Calculated properties

Formula & Symmetry & System & experiment & Functional & Remark & Result \\
\hline
tetragonal SrGeP$_2$ & I$\bar{4}$2d & - & - & optB88-vdW & doubtful: it includes the strain energy of another functional's geometry & formation energy -0.61 eV/atom \\
K2HfF4BrCl & Cm & - & - & N12-SX & - & calculated band gap 6.76 eV \\
rock-salt zinc oxide & - & - & ZnO (phase not stated): band gap 3.2 eV (probably optical gap) & PBE0@PBE & - & calculated band gap 3.44 eV \\
orthorhombic bismuth oxysulfide & Pnnm & - & - & BEEF-vdW & - & volume 18.6 Å³/atom \\
Hf3ZrB4 & Cm & - & - & r2SCAN meta-GGA & - & density 10.64 g/cm³; mean distance to the nearest neighbour 2.213 Å; lattice constant a 7.040 Å; lattice constant b 6.464 Å; lattice constant c 4.922 Å; β of the conventional cell 110.9 ° \\
hexagonal Sc$_4$InB$_2$S & P$\bar{6}$m2 & - & - & GGA-PBEsol & - & density of states within about 0.2 eV of the Fermi level 0.683 states/eV per atom; shear modulus (Hill average) 37.03 GPa; Young's modulus (Hill average) 97.18 GPa; elastic constant C11 119.9 GPa; elastic constant C12 82.00 GPa; elastic constant C13 46.85 GPa \\
monoclinic La$_6$As$_2$SbBi$_3$ & C2/m & at 3 GPa & - & r2SCAN+SOC & - & density of states within about 0.4 eV of the Fermi level 0.185 states/eV per atom \\
AlSCl & P3m1 & - & - & B3LYP & - & calculated band gap 5.48 eV \\
tetragonal Sr$_4$MgAg & P4/mmm & - & - & AM05 & - & volume 38.9 Å³/atom \\
orthorhombic AlBNAs & Amm2 & - & - & r2SCAN+rVV10 & - & volume 16.2 Å³/atom \\
trigonal Ga$_3$SbN$_3$As & P3m1 & - & - & r2SCAN meta-GGA & - & density of states within about 0.2 eV of the Fermi level 0.219 states/eV per atom \\
tetragonal Al$_3$PSb$_2$ & I$\bar{4}$m2 & - & - & GGA-PBEsol & without LO-TO splitting & highest zone-center phonon 380 cm-1 \\
rhombohedral MgCaSe$_2$ & R3m & - & - & GAM & - & calculated smallest direct gap 2.470 eV \\
tetragonal VHfCN & P4/nmm & - & - & HISS+SOC & - & calculated band gap 0.00 eV \\
hexagonal ScPtAl & P$\bar{6}$2m & on the lattice of ScPtGa & - & r2SCAN meta-GGA & - & density of states within about 0.2 eV of the Fermi level 0.628 states/eV per atom \\
monoclinic BaAg$_2$TiF$_8$ & P2/m & at 2 GPa & - & r2SCAN meta-GGA & without LO-TO splitting & highest zone-center phonon 596 cm-1 \\
orthorhombic BaTl$_2$S$_2$Se$_2$ & Cccm & - & - & r2SCAN meta-GGA & - & formation energy -0.92 eV/atom \\
Li2HgSiS2Se2 & C2 & - & - & PET-OMat-S (machine-learned potential) & - & lowest optical phonon at the zone centre (negative if imaginary) 46.18 cm⁻¹ \\
Mg3BN3 & P4/mmm & - & - & HSE06 hybrid DFT & - & calculated band gap 1.35 eV \\
hexagonal ZrAgAl & P$\bar{6}$m2 & -1.5% uniaxial strain along [0001] & - & r2SCAN meta-GGA & - & density of states within about 0.2 eV of the Fermi level 0.611 states/eV per atom; mean Fermi velocity 3.885 10⁵ m/s; energy relative to the unstrained cell 1.471 meV/atom; uniaxial stress, positive in tension -1.279 GPa \\
Cs2KCl3 & P-3m1 & - & - & GW (G0W0 from HSE06) & - & calculated smallest direct gap 7.919 eV \\
rhombohedral AlP$_3$ & R$\bar{3}$m & - & - & HSE06 hybrid DFT & - & density of states within about 0.2 eV of the Fermi level 0.027 states/eV per atom \\
RbZn4P2As & P4/mmm & - & - & HSE06 hybrid DFT & - & lattice constant a 4.110 Å; lattice constant c 10.33 Å; density 4.603 g/cm³; mean distance to the nearest neighbour 2.602 Å \\
cubic SrAu$_2$ & Fd$\bar{3}$m & - & - & GGA-PBEsol & - & density of states within about 0.2 eV of the Fermi level 0.660 states/eV per atom; Drude plasma energy (mean over directions) 4.591 eV; resistivity times mean free path, ρλ (mean over directions) 13.21 10⁻¹⁶ Ω m² \\